| Crystal | Case | Theory | Remark | Result |
|---|---|---|---|---|
| H-terminated Si(110) (apart from the reaction site) | band of the rock of CH3 bonded to Si (mixed with the wag of SiH2 bonded to C and Si; the higher in wavenumber of 2 such; 2 modes per cell) at the reacting site after the step SiH3CH3(g) → SiH2CH3* + H* (at two bonded surface atoms (bare Si and bare Si)), 1.3 nm² surface cell | PBEsol | not checked against measurements; the product may have lower forms; rough, from few k-points | total in-plane IR intensity per cell (both components added) 150 km/mol |
| α-cristobalite SiO$_2$(101) surface with 4.9 single silanol groups per nm² | band of the Si-O stretch of OH bonded to Si (mixed with the motion of the slab's own bonds; 2 modes per cell) at the reacting site after the step O-MoCl4* + H2O → O-MoCl3(OH)* + HCl (earlier: MoCl5 binds at O-H and loses Cl as HCl), 1.6 nm² surface cell | r2SCAN+rVV10 | not checked against measurements; the product may have lower forms | infrared intensity I$_⊥$ (per cell, field perpendicular to the surface plane) 42 km/mol |
| Ru(0001), with a full layer of H in fcc hollows | band of the up-and-down vibration of H bonded to three Ru (16 modes per cell), 1.0 nm² surface cell | PBEsol | not checked against measurements | infrared intensity I$_⊥$ (per cell, field perpendicular to the surface plane) 1.1 km/mol |
| β-Si3N4(0001) with 6.0 NH2 and 6.0 NH per nm² | band of the antisymmetric N-H stretch of weakly hydrogen-bonded NH2 bonded to Si (4 modes per cell) at the reacting site before the step N-MoF5* + NH3 → N-MoF4(NH2)* + HF (earlier: MoF6 binds at N-H and loses F as HF; one surface proton had also moved), 1.5 nm² cell | PBEsol | not checked against measurements; rough, from few k-points | total in-plane IR intensity per cell (both components added) 420 km/mol |